Computed values

trigonal C2 S4 Ta5 in P3m1, no. 156 by GGA-PBE => E_f -0.9 eV atom⁻¹
orthorhombic Ag2 Ba1 S4 Ti1 in Fddd, no. 70 by GGA-PBE => E_f -1.1 eV atom⁻¹